Calculated properties

An S atom (in F2S; bonded to 2 F, and to Ge of the surface) of reacted SF4 (split into F2S (on Ge) and 2 × F (on Ge)) on clean Ge(100)-p(2×2) with buckled dimers (adsorbed at an areal density of 0.78/nm²) was studied in r2SCAN on r2SCAN+rVV10 geometries (remark: other products may be lower), where its Bader charge of S (ground state) equals 1.23 e.

An S atom (bonded to H and C, and to Ti of the surface; donating an H bond to O) of intact adsorbed EtSH on chlorinated rutile TiO2(110), with 2.6 terminal Cl and 2.6 bridging Cl per nm² (adsorbed at an areal density of 0.87/nm²) was studied in r2SCAN on r2SCAN+rVV10 geometries, where its Bader charge of S (ground state) equals -0.03 e, its Bader charge of S (with the core hole, counting its charge) equals -0.09 e and its adsorbate's gain of Bader electrons with the core hole (which overstates the charge transfer) equals 0.25.